Simulation summary

CdHg2Te3 (Cc, #9)
functional: r²SCAN+rVV10
mean phonon frequency: 89 cm-1
Debye temperature of the mean phonon frequency: 171 K
widest phonon gap: 13 cm-1
zero point energy: 16.6 meV/atom
isochoric specific heat at 298 K: 0.164 J/(g K)

CsMnCl3 (R-3m)
functional: r²SCAN+U+rVV10
mean phonon frequency (Cs): 54 cm-1
mean phonon frequency (Mn): 152 cm-1
mean phonon frequency (Cl): 151 cm-1

As2Rb2S6Zr (P-3, #147)
functional: r²SCAN+rVV10
mean phonon frequency (Rb): 73 cm-1
mean phonon frequency (Zr): 152 cm-1
mean phonon frequency (As): 170 cm-1
mean phonon frequency (S): 219 cm-1

BiCO3 (R-3m, #166)
functional: r²SCAN+rVV10
mean phonon frequency (Bi): 85 cm-1
mean phonon frequency (C): 1002 cm-1
mean phonon frequency (O): 485 cm-1

Mn2PtS6 (C2/m, #12)
functional: r²SCAN+rVV10
mean phonon frequency (Mn): 230 cm-1
mean phonon frequency (Pt): 148 cm-1
mean phonon frequency (S): 270 cm-1

monoclinic NiP2
functional: r²SCAN
mean phonon frequency (Ni): 223 cm-1
mean phonon frequency (P): 343 cm-1

Ca2HfO4 (Pbca)
functional: r²SCAN
mean phonon frequency (Ca): 226 cm-1
mean phonon frequency (Hf): 161 cm-1
mean phonon frequency (O): 399 cm-1

CaGe4O12Y2 (Cmme, #67)
functional: r²SCAN
mean phonon frequency (Ca): 219 cm-1
mean phonon frequency (Y): 184 cm-1
mean phonon frequency (Ge): 296 cm-1
mean phonon frequency (O): 463 cm-1

BaLa2S5Zn (I4/mcm, #140)
functional: r²SCAN
mean phonon frequency (Ba): 71 cm-1
mean phonon frequency (La): 108 cm-1
mean phonon frequency (Zn): 158 cm-1
mean phonon frequency (S): 207 cm-1

FNSi (Pmn21, #31)
functional: r²SCAN+rVV10
mean phonon frequency (Si): 562 cm-1
mean phonon frequency (N): 704 cm-1
mean phonon frequency (F): 350 cm-1

AgF5Sr (C2/c, #15)
functional: r²SCAN
mean phonon frequency (Ag): 204 cm-1
mean phonon frequency (Sr): 137 cm-1
mean phonon frequency (F): 242 cm-1

Ga2MnS4 (I-4, #82)
functional: r²SCAN
mean phonon frequency (Mn): 163 cm-1
mean phonon frequency (Ga): 181 cm-1
mean phonon frequency (S): 259 cm-1

Al3CuP2Se2 (P-4m2, #115)
functional: r²SCAN
mean phonon frequency (Cu): 120 cm-1
mean phonon frequency (Al): 308 cm-1
mean phonon frequency (P): 305 cm-1
mean phonon frequency (Se): 162 cm-1

CsHf2O12P3 (R-3c, #167)
functional: r²SCAN
mean phonon frequency (Cs): 69 cm-1
mean phonon frequency (Hf): 165 cm-1
mean phonon frequency (P): 660 cm-1
mean phonon frequency (O): 506 cm-1

F6MoNi (R-3, #148)
functional: r²SCAN+U
mean phonon frequency (Ni): 231 cm-1
mean phonon frequency (Mo): 262 cm-1
mean phonon frequency (F): 300 cm-1

C8H8Cl2CoN2S2 (C2/c, #15)
functional: r²SCAN+rVV10
mean phonon frequency (N): 662 cm-1
mean phonon frequency (H): 1688 cm-1
mean phonon frequency (Co): 188 cm-1
mean phonon frequency (C): 863 cm-1
mean phonon frequency (S): 280 cm-1
mean phonon frequency (Cl): 146 cm-1